Calculated properties

Cr(i) in paraguanajuatite (Bi2Se3) was studied in DD-RSH-CAM (remark: this charge state isn't settled), where its nearest-neighbour Cr–Se distance, charge state +2 equals 2.66 angstrom.